Calculated properties

Task: estimate the EAM (force field) result for tetragonal ZrTiAg [P4/nmm].
Answer: elastic constant C44 57.48 GPa, Poisson's ratio (Hill average) 0.377, longitudinal speed of sound in a polycrystal 4.447 km/s, transverse speed of sound in a polycrystal 1.975 km/s and elastic Debye temperature 245.7 K

Task: estimate the EAM (force field) result for trigonal FeCo4Pd [P3m1].
Answer: elastic constant C44 51.20 GPa, Poisson's ratio (Hill average) 0.358, longitudinal speed of sound in a polycrystal 5.085 km/s, transverse speed of sound in a polycrystal 2.391 km/s and elastic Debye temperature 350.7 K

Q: What does PET-OMAD-S (machine-learned potential) give for tetragonal Hf2SnSb3 [P-4m2]?
A: The elastic constant C44 is 46.58 GPa, the Poisson's ratio (Hill average) is 0.264, the longitudinal speed of sound in a polycrystal is 3.998 km/s, the transverse speed of sound in a polycrystal is 2.264 km/s and the elastic Debye temperature is 262.7 K.

Q: What does BEEF-vdW give for rhombohedral ordered In0.8Al0.2P0.4Sb0.6 [R3m]?
A: The elastic constant C44 is 19.87 GPa, the Poisson's ratio (Hill average) is 0.281, the Vickers hardness (empirical estimate) is 3.347 GPa, the longitudinal speed of sound in a polycrystal is 3.890 km/s, the transverse speed of sound in a polycrystal is 2.147 km/s and the elastic Debye temperature is 225.4 K.

Task: estimate the PET-OMAD-S (machine-learned potential) result for trigonal PbSn2Se3 [P-3m1].
Answer: elastic constant C44 42.56 GPa, Poisson's ratio (Hill average) 0.298, longitudinal speed of sound in a polycrystal 3.340 km/s, transverse speed of sound in a polycrystal 1.790 km/s and elastic Debye temperature 198.4 K

Experiment gives YVO4 (I41/amd) a Poisson's ratio of 0.33 (single crystal, Nd-doped).
Task: estimate the DFT (PBEsol) result for scheelite-type YVO4.
Answer: elastic constant C44 58.33 GPa, highest zone-centre vibration of the computed cell 830.1 cm⁻¹, Poisson's ratio (Hill average) 0.326, longitudinal speed of sound in a polycrystal 6.957 km/s, transverse speed of sound in a polycrystal 3.535 km/s and elastic Debye temperature 520.6 K

Task: estimate the EAM (force field) result for rhombohedral AgCu [R-3m].
Answer: elastic constant C44 31.65 GPa, Poisson's ratio (Hill average) 0.364, longitudinal speed of sound in a polycrystal 4.101 km/s, transverse speed of sound in a polycrystal 1.898 km/s and elastic Debye temperature 258.4 K

Task: estimate the MACE-MPA-0 (machine-learned potential) result for tetragonal Ti2WNbRu4 [P4/mmm] (remark: doubtful: the cell is unstable against strain in DFT).
Answer: elastic constant C44 62.48 GPa, Poisson's ratio (Hill average) 0.406, longitudinal speed of sound in a polycrystal 5.092 km/s, transverse speed of sound in a polycrystal 2.029 km/s and elastic Debye temperature 277.2 K

Q: What does PET-MAD-S 1.6 (machine-learned potential) give for trigonal ordered Ba0.5Ca0.5CuP [P-3m1]?
A: The elastic constant C44 is 43.30 GPa, the Poisson's ratio (Hill average) is 0.219, the longitudinal speed of sound in a polycrystal is 5.160 km/s, the transverse speed of sound in a polycrystal is 3.094 km/s and the elastic Debye temperature is 371.3 K.

Task: estimate the PET-MAD-S 1.6 (machine-learned potential) result for tetragonal AgGaSiSe4 [I-4].
Answer: elastic constant C44 28.22 GPa, Poisson's ratio (Hill average) 0.271, longitudinal speed of sound in a polycrystal 3.555 km/s, transverse speed of sound in a polycrystal 1.992 km/s and elastic Debye temperature 226.4 K

Task: estimate the PET-OMat-S (machine-learned potential) result for tetragonal MgNa2SnS4 [I-4].
Answer: elastic constant C44 16.03 GPa, highest zone-centre vibration of the computed cell 339.3 cm⁻¹, Poisson's ratio (Hill average) 0.355, longitudinal speed of sound in a polycrystal 4.063 km/s, transverse speed of sound in a polycrystal 1.927 km/s and elastic Debye temperature 216.0 K

Task: estimate the PET-OMat-S (machine-learned potential) result for RbMgBi [P4/nmm].
Answer: elastic constant C44 9.84 GPa, Poisson's ratio (Hill average) 0.228, longitudinal speed of sound in a polycrystal 2.632 km/s, transverse speed of sound in a polycrystal 1.562 km/s and elastic Debye temperature 154.3 K

Task: estimate the DFT (PBEsol) result for MnFe3 [Pm-3n] (remark: doubtful).
Answer: elastic constant C44 83.72 GPa, highest zone-centre vibration of the computed cell 398.6 cm⁻¹, largest spin moment on one atom 1.985 μB, Poisson's ratio (Hill average) 0.238, longitudinal speed of sound in a polycrystal 6.332 km/s and transverse speed of sound in a polycrystal 3.712 km/s

Q: What does PET-OMat-S (machine-learned potential) give for tetragonal Ru2GeZn [P4/mmm]?
A: The elastic constant C44 is 83.65 GPa, the Poisson's ratio (Hill average) is 0.313, the longitudinal speed of sound in a polycrystal is 5.290 km/s, the transverse speed of sound in a polycrystal is 2.758 km/s and the elastic Debye temperature is 382.1 K.

Task: estimate the MACE-MPA-0 (machine-learned potential) result for tetragonal CuGaSnTe4 [I-4].
Answer: elastic constant C44 19.49 GPa, Poisson's ratio (Hill average) 0.271, longitudinal speed of sound in a polycrystal 2.920 km/s, transverse speed of sound in a polycrystal 1.636 km/s and elastic Debye temperature 170.7 K

Q: What does PET-OMAD-S (machine-learned potential) give for Ti2In [P63/mmc]?
A: The elastic constant C44 is 45.24 GPa, the Poisson's ratio (Hill average) is 0.303, the longitudinal speed of sound in a polycrystal is 5.089 km/s, the transverse speed of sound in a polycrystal is 2.704 km/s and the elastic Debye temperature is 343.7 K.

Q: What does DFT (PBEsol) give for tetragonal Zr2ZnGe [P4/mmm]?
A: The elastic constant C44 is 64.84 GPa, the Drude plasma energy (mean over directions) is 4.894 eV, the Drude plasma energy (in the basal plane) is 5.519 eV, the Drude plasma energy (along c) is 3.305 eV, the resistivity times mean free path, ρλ (mean over directions) is 9.683 10⁻¹⁶ Ω m² and the resistivity times mean free path, ρλ (in the basal plane) is 7.539 10⁻¹⁶ Ω m².

Q: What does vdW-DF2 give for CuIn2AsS2 [I-4m2]?
A: The elastic constant C44 is 26.84 GPa, the Poisson's ratio (Hill average) is 0.306, the longitudinal speed of sound in a polycrystal is 4.002 km/s, the transverse speed of sound in a polycrystal is 2.117 km/s and the elastic Debye temperature is 236.1 K.

Q: What does HSE06 hybrid DFT give for cubic AlRuPdIn [F-43m]?
A: The elastic constant C44 is 76.17 GPa, the Poisson's ratio (Hill average) is 0.354, the longitudinal speed of sound in a polycrystal is 5.177 km/s, the transverse speed of sound in a polycrystal is 2.464 km/s and the elastic Debye temperature is 333.2 K.

Task: estimate the PET-MAD-S 1.6 (machine-learned potential) result for BaCdAsH [P4/nmm].
Answer: elastic constant C44 27.10 GPa, Poisson's ratio (Hill average) 0.226, longitudinal speed of sound in a polycrystal 3.480 km/s, transverse speed of sound in a polycrystal 2.070 km/s and elastic Debye temperature 238.8 K

Q: What does PET-OMat-S (machine-learned potential) give for rhombohedral ordered Ca2AsCl0.5I0.5 [R-3m]?
A: The elastic constant C44 is 12.37 GPa, the Poisson's ratio (Hill average) is 0.278, the longitudinal speed of sound in a polycrystal is 3.929 km/s, the transverse speed of sound in a polycrystal is 2.179 km/s and the elastic Debye temperature is 234.3 K.

Q: What does PET-OMAD-S (machine-learned potential) give for tetragonal ordered In0.2Ga0.4Al0.4As [I-4m2]?
A: The elastic constant C44 is 43.02 GPa, the Poisson's ratio (Hill average) is 0.279, the Vickers hardness (empirical estimate) is 4.931 GPa, the longitudinal speed of sound in a polycrystal is 4.731 km/s, the transverse speed of sound in a polycrystal is 2.621 km/s and the elastic Debye temperature is 302.0 K.

Q: What does DFT (PBEsol) give for cubic MgYScIn [F-43m]?
A: The elastic constant C44 is 62.16 GPa, the Drude plasma energy (mean over directions) is 2.635 eV, the resistivity times mean free path, ρλ (mean over directions) is 21.23 10⁻¹⁶ Ω m² and the Poisson's ratio (Hill average) is 0.278.

Q: What does HSE06 hybrid DFT give for tetragonal NiRhAl2 [I-4m2]?
A: The elastic constant C44 is 57.76 GPa.

Task: estimate the MACE-MPA-0 (machine-learned potential) result for tetragonal Y3Ir2Cu [P4/mmm].
Answer: elastic constant C44 41.66 GPa, Poisson's ratio (Hill average) 0.346, longitudinal speed of sound in a polycrystal 3.921 km/s, transverse speed of sound in a polycrystal 1.903 km/s and elastic Debye temperature 232.2 K

Measurements on unstrained ScB2 (AlB2 type, P6/mmm) find a Debye temperature of 1020 K.
Task: estimate the PET-OMAD-S (machine-learned potential) result for hexagonal ScB2 [P6/mmm] (on the lattice of AlB2).
Answer: elastic constant C44 279.3 GPa, Poisson's ratio (Hill average) 0.166, longitudinal speed of sound in a polycrystal 12.25 km/s, transverse speed of sound in a polycrystal 7.751 km/s and elastic Debye temperature 1246 K

Task: estimate the PET-OMat-S (machine-learned potential) result for hexagonal Nb2AgC [P63/mmc].
Answer: elastic constant C44 47.16 GPa, Poisson's ratio (Hill average) 0.312, longitudinal speed of sound in a polycrystal 5.218 km/s, transverse speed of sound in a polycrystal 2.725 km/s and elastic Debye temperature 364.5 K

Task: estimate the SevenNet-0 (machine-learned potential) result for tetragonal Pd5Ag2Cu [I4/mmm].
Answer: elastic constant C44 55.87 GPa, Poisson's ratio (Hill average) 0.394, longitudinal speed of sound in a polycrystal 4.012 km/s, transverse speed of sound in a polycrystal 1.677 km/s and elastic Debye temperature 225.5 K

Task: estimate the DFT (PBEsol) result for Ga6N4PAs [P3m1].
Answer: elastic constant C44 53.83 GPa, Poisson's ratio (Hill average) 0.274, Vickers hardness (empirical estimate) 9.954 GPa, longitudinal speed of sound in a polycrystal 6.142 km/s, transverse speed of sound in a polycrystal 3.425 km/s and elastic Debye temperature 467.9 K

Task: estimate the DFT (PBEsol) result for rhombohedral LiSc2BiO6 [R3].
Answer: elastic constant C44 53.79 GPa, Poisson's ratio (Hill average) 0.285, longitudinal speed of sound in a polycrystal 5.810 km/s, transverse speed of sound in a polycrystal 3.185 km/s and elastic Debye temperature 461.4 K

Task: estimate the SevenNet-l3i5+D3(BJ) (machine-learned potential) result for trigonal ordered Mg0.75Cd0.25O [P3m1].
Answer: elastic constant C44 28.32 GPa, Poisson's ratio (Hill average) 0.361, longitudinal speed of sound in a polycrystal 6.304 km/s, transverse speed of sound in a polycrystal 2.943 km/s and elastic Debye temperature 418.8 K

Task: estimate the HSE06 hybrid DFT result for tetragonal ordered Hf0.5Ti0.5GeTe [P4mm].
Answer: elastic constant C44 73.01 GPa, Poisson's ratio (Hill average) 0.218, longitudinal speed of sound in a polycrystal 4.764 km/s, transverse speed of sound in a polycrystal 2.861 km/s and elastic Debye temperature 346.4 K